Crystal  Case  Functional  Remark  Result
amorphous WO3 with 4.1 OH per nm² (a model of tungsten's native oxide), carrying the product of O-H* + Ru(dmbd)(CO)3 → O-Ru(CO)3(dmbd·H)*  reaction Ru(CO)3(dmbd·H)* + H2 → Ru(CO)2(dmbd·H)(H2)* + CO, 1.46 nm² supercell  optB88-vdW//r2SCAN+rVV10  not checked against measurements; one patch of a glass that a learned potential made  reaction energy to the adsorbed products, relative to the separated reactants 0.80 eV; energy of the separated products relative to the separated reactants 1.05 eV; desorption energy E_des of the gas-phase product 0.25 eV
bare copper(111)  reaction C8H17S* + H2 → OctSH + H* at a full inhibitor layer of 1-octanethiol (bound by OctSH → C8H17S* + ½ H2; 6.1 per nm²), 1.48 nm² supercell  optB88-vdW//r2SCAN+rVV10  r2SCAN+rVV10 missed its lab check on layers' densities and losses  reaction energy to the adsorbed products, relative to the separated reactants 0.77 eV; energy of the separated products relative to the separated reactants 2.60 eV; reaction energy from the separated reactants to the separated products, with the surface annealed 2.39 eV; desorption energy E_des of the gas-phase product 1.84 eV
amorphous HfO2 with 6.7 × 10¹⁴ F atoms/cm²  reaction MoO2Cl2 → MoO2Cl* + Cl*, 1.19 nm² supercell  optB88-vdW//r2SCAN+rVV10  not checked against measurements; one patch of a glass that a learned potential made; the slab has a lower form  reaction energy to the adsorbed products, relative to the separated reactants -1.38 eV
SiOCH, modeled as methylated amorphous SiO2 with 2.8 Si-CH3 and 1.4 OH per nm²  reaction O-H* + Co(iPr-amd)2 → O-Co(iPr-amd)* + HiPr-amd (Co(iPr-amd)2 = bis(N,N'-diisopropylacetamidinato)cobalt) at a full inhibitor layer of (dimethylamino)trimethylsilane (bound by SiMe3(NMe2) + H* → SiC3H9* + C2H7N; 0.7 per nm²), 1.45 nm² supercell  ωB97M-V//r2SCAN+rVV10  not checked against measurements; its electronic state is in doubt; one patch of a glass that a learned potential made; the slab may have a lower form  reaction energy to the adsorbed products, relative to the separated reactants -0.61 eV
H-terminated Ge(100)-(2×1), one H per surface dimer atom  reaction Ge-H* + Hf(NMe2)4 → Ge-NMe2* + HfH(NMe2)3 (Hf(NMe2)4 = tetrakis(dimethylamido)hafnium), 1.28 nm² supercell  ωB97M-V//r2SCAN+rVV10  not checked against measurements  reaction energy to the adsorbed products, relative to the separated reactants -0.07 eV; energy of the separated products relative to the separated reactants 0.75 eV; desorption energy E_des of the gas-phase product 0.82 eV
bare CoSi2(111), ending in a Si-Co-Si trilayer  reaction aniline → NHPh* + H* (by N-H scission), 1.10 nm² cell  rev-vdW-DF2//r2SCAN+rVV10  not checked against measurements  ΔEr for forming the adsorbed products from the non-interacting reactants, with the surface annealed -1.43 eV
(0001) facet of hexagonal La2O3 bearing 10.0 hydroxyl (OH) groups per square nanometer  reaction Ru(tmm)(CO)3 → Ru(tmm)(CO)2* + CO (Ru(tmm)(CO)3 = tricarbonyl(trimethylenemethane)ruthenium), 1.20 nm² supercell  rev-vdW-DF2//r2SCAN+rVV10  not checked against measurements; other bonds change too; the slab has a lower form; the surface has many forms, and lower ones may exist  reaction energy to the adsorbed products, relative to the separated reactants 0.81 eV; energy of the separated products relative to the separated reactants 0.92 eV; desorption energy E_des of the gas-phase product 0.11 eV
bare Ru(0001)  reaction Ru(tmm)(CO)3 → Ru(tmm)(CO)2* + CO* (Ru(tmm)(CO)3 = tricarbonyl(trimethylenemethane)ruthenium) at a full inhibitor layer of benzoic acid (bound by PhCOOH → C7H5O2* + ½ H2; 1.9 per nm²), 1.57 nm² cell  r2SCAN+rVV10  not checked against measurements; the inhibitors move aside, over an unknown barrier  reaction energy to the adsorbed products, relative to the separated reactants -0.88 eV
bare TiN(100)  reaction RuO4 → RuO3* + O* at a full inhibitor layer of 1-octanethiol (bound by OctSH → C8H17S* + ½ H2; 5.6 per nm²), less one molecule per cell,, 1.78 nm² cell  rev-vdW-DF2//r2SCAN+rVV10  not checked against measurements; the reference layer relaxed to a lower form  reaction energy to the adsorbed products, relative to the separated reactants -4.05 eV
wz-CoO(0001) with 5.7 bridging OH nm⁻², as a model of the native oxide on cobalt  reaction O-H* + SiMe2(NMe2)2 → O-SiMe2(NMe2)* + HNMe2 (SiMe2(NMe2)2 = bis(dimethylamino)dimethylsilane), 1.40 nm² supercell  optB88-vdW//r2SCAN+rVV10  not checked against measurements; this method nearly closes the oxide's gap  reaction energy to the adsorbed products, relative to the separated reactants -1.70 eV; energy of the separated products relative to the separated reactants -1.21 eV; desorption energy E_des of the gas-phase product 0.49 eV
β-Si3N4(0001) with 6.0 Cl and 6.0 NH per nm²  reaction Ru(tmm)(CO)3 → Ru(tmm)(CO)2* + CO (Ru(tmm)(CO)3 = tricarbonyl(trimethylenemethane)ruthenium), 1.50 nm² cell  rev-vdW-DF2//r2SCAN+rVV10  not checked against measurements  reaction energy to the adsorbed products, relative to the separated reactants 1.30 eV; energy of the separated products relative to the separated reactants 1.36 eV; desorption energy E_des of the gas-phase product 0.07 eV
NH2/H-terminated Si(100)-(2×1) (one of each per dimer, all NH2 on the same side of the dimer row)  reaction N-H* + HfCl4 → N-HfCl3* + HCl at a full inhibitor layer of butanethiol (bound by BuSH + NH2* → C4H9S* + NH3; 3.4 per nm²), less one molecule per cell,, 1.18 nm² supercell  ωB97M-V//r2SCAN+rVV10  not checked against measurements  reaction energy to the adsorbed products, relative to the separated reactants -0.22 eV; energy of the separated products relative to the separated reactants 0.11 eV
bare tungsten(110)  reaction HfCp(OMe)3 → C8H13HfO3* + H* (by C-H scission; HfCp(OMe)3 = (cyclopentadienyl)trimethoxohafnium) at a full inhibitor layer of aniline (bound by aniline → C6H6N* + ½ H2; 2.7 per nm²), less one molecule per cell,, 1.48 nm² supercell  rev-vdW-DF2//r2SCAN+rVV10  not checked against measurements; other bonds change too  reaction energy to the adsorbed products, relative to the separated reactants -2.68 eV
native oxide of molybdenum, modeled as amorphous MoO3 with 4.1 OH per nm²  reaction Mo(MeCp)(CO)2(NO) → Mo(MeCp)(CO)(NO)* + CO (Mo(MeCp)(CO)2(NO) = dicarbonyl(methylcyclopentadienyl)(nitrosyl)molybdenum), 1.46 nm² supercell  r2SCAN+rVV10  not checked against measurements; one patch of a glass that a learned potential made; other bonds change too  energy of the separated products relative to the separated reactants -0.07 eV
hydroxylated rutile SnO2(110), with 4.7 terminal OH and 4.7 bridging OH per nm²  reaction O-H* + HfCl4 → O-HfCl3* + HCl at a full inhibitor layer of (dimethylamino)trimethylsilane (bound by SiMe3(NMe2) + H* → SiC3H9* + C2H7N; 2.3 per nm²), less one molecule per cell,, 1.29 nm² cell  rev-vdW-DF2//r2SCAN+rVV10  not checked against measurements; sensitive to the slab's thickness  reaction energy to the adsorbed products, relative to the separated reactants -0.78 eV; energy of the separated products relative to the separated reactants -0.66 eV
amorphous Al2O3 with 7.2 OH per nm²  reaction [C6H5O3P]H* + MoCl5 → [C6H5O3P]MoCl4* + HCl at a full inhibitor layer of phenylphosphonic acid (bound by PhPO3H2 + OH* → PC6H6O3* + H2O; 3.6 per nm²), less one molecule per cell,, 1.11 nm² cell  optB88-vdW//r2SCAN+rVV10  not checked against measurements; one patch of a glass that a learned potential made; the reference layer relaxed to a lower form; the slab has a lower form  energy of the separated products relative to the separated reactants -0.19 eV
dimerized (100) face of Si0.5Ge0.5 (2×1 reconstruction, every dimer atom singly H-terminated)  reaction Si-H* + MoOCl4 → Si-(MoOCl4·H)*, 1.22 nm² supercell  HSE06-D3(BJ)//r2SCAN+rVV10  not checked against measurements; one random arrangement of the alloy  reaction energy to the adsorbed products, relative to the separated reactants -0.79 eV
Ru(0001) surface covered by disordered RuO2 with 3.8 OH/nm² (Ru native-oxide model)  reaction O-H* + HfCpCl3 → O-HfCl3* + CpH (HfCpCl3 = trichloro(cyclopentadienyl)hafnium), 1.57 nm² supercell  optB88-vdW//r2SCAN+rVV10  not checked against measurements; its electronic state is in doubt; one patch of a glass that a learned potential made  reaction energy to the adsorbed products, relative to the separated reactants -1.41 eV; energy of the separated products relative to the separated reactants -0.52 eV; desorption energy E_des of the gas-phase product 0.89 eV
bare molybdenum(110)  reaction MoF6 → MoF5* + F* at a full inhibitor layer of 3-hexyne (bound by hexyne → C6H9* + ½ H2; 3.3 per nm²), 1.54 nm² supercell  rev-vdW-DF2//r2SCAN+rVV10  not checked against measurements  reaction energy to the adsorbed products, relative to the separated reactants -1.56 eV
ZnO(0001) (wurtzite, hydroxylated, bridging OH 5.6/nm²)  reaction [C6H6N]* + MoCl5 → Cl* + [C6H6N]MoCl4 at a full inhibitor layer of aniline (bound by aniline + OH* → C6H6N* + H2O; 4.9 per nm²), less one molecule per cell,, 1.44 nm² supercell  r2SCAN+rVV10  not checked against measurements; in the adsorbed product the ligand only bridges to the surface; its electronic state is in doubt; other bonds change too; the polar slab has an unscreened field; the reference layer relaxed to a lower form  reaction energy to the adsorbed products, relative to the separated reactants -1.89 eV
amorphous InGaZnO4 surface bearing 6.9 OH groups per nm²  reaction [C6H5N]H* + Ru(EtCp)2 → [C6H5N]Ru(EtCp)* + EtCpH (Ru(EtCp)2 = bis(ethylcyclopentadienyl)ruthenium) at a full inhibitor layer of aniline (bound by aniline + OH* → C6H6N* + H2O; 4.3 per nm²), less one molecule per cell,, 1.16 nm² supercell  r2SCAN+rVV10  not checked against measurements; one patch of a glass that a learned potential made; the slab has a lower form  reaction energy to the adsorbed products, relative to the separated reactants 2.36 eV; energy of the separated products relative to the separated reactants 2.62 eV